DFT results

RPBE on r²SCAN geometries gives one impact of a neutral 25 eV Ar atom on single MoS₂ sheet (incident along the normal, aimed at a point 0.1 Å from the middle of the widest gap between the top atoms, on a line that passes 1.73 Å from S at the top and 1.87 Å from S at the top, slab at 0 K, at the moment of the greatest force on the projectile) (remark: not checked against measurements; one trajectory, not a mean) an E_pot relative to the resting slab plus the isolated projectile of 11.46 eV. transition-state theory on r²SCAN+rVV10 (no better than guessing on published processes) gives the initial uptake of RuO4 after the inhibitor C6H6 (100 Pa; a full layer wherever it stays) on clean Ru(0001) surface versus an a-SiO₂ surface with 4.1 OH groups per nm² (gas-phase precursor at a pressure of 10 Pa) (remark: this method missed its lab check on sticking probabilities; first steps on ideal surfaces, not a film's selectivity; one patch of a glass that a learned potential made; the limits are for a further step that takes 1 s or no time; the slab has a lower form; this approach missed its lab check on selectivity; uptake on Ru(0001) may be too high) a lower limit of log10 of the uptake-rate ratio Ru(0001)/SiO₂ at 150 °C of 11.3, a lower limit of log10 of the uptake-rate ratio Ru(0001)/SiO₂ at 250 °C of 10.0, an upper limit of the common logarithm of the uptake rate on Ru(0001) divided by that on SiO₂, 150 °C of 23.4 and an upper limit of the common logarithm of the uptake rate on Ru(0001) divided by that on SiO₂, 250 °C of 22.0. LAK on r²SCAN geometries gives a Zn atom (neighbours O at 1.98, 1.98 and 2.00 Å; H at 1.82 Å; nearest metal In at 3.11 Å; 1.82 Å from the defect) at an O vacancy holding two H (charge +1; as two H on metals; the missing O was bonded to 1 In and 3 Zn; nearest metals Zn at 2.0 Å, Zn at 2.1 Å, In at 2.2 Å, Zn at 2.8 Å and Zn at 3.3 Å) in amorphous In-Ga-Zn oxide (In:Ga:Zn = 3:1:1) (remark: a learned potential made the glass; the structure isn't a minimum in HSE06; the isotropic part lacks core polarization; this form is never the stable one in HSE06) a contact hyperfine coupling to the Zn-67 nucleus of -18.0 MHz, a principal value of A(⁶⁷Zn) with the smallest magnitude of -5.8 MHz, a ⁶⁷Zn hyperfine coupling Ayy (intermediate-magnitude principal value) of -21.0 MHz and a ⁶⁷Zn hyperfine tensor eigenvalue of greatest magnitude of -27.3 MHz. r²SCAN+rVV10 gives bis(ethylcyclopentadienyl)ruthenium adsorbed on a full inhibitor layer of (dimethylamino)trimethylsilane (bound by SiMe3(NMe2) → SiC5H14N* + ½ H2; 2.0 per nm²) on clean Mo(110) surface (slab cell with a surface area of 1.54 nm²) (remark: not checked against measurements; the adsorbed precursor has a lower state, perhaps behind a barrier) an energy of molecular adsorption, with negative values meaning bound of -0.78 eV.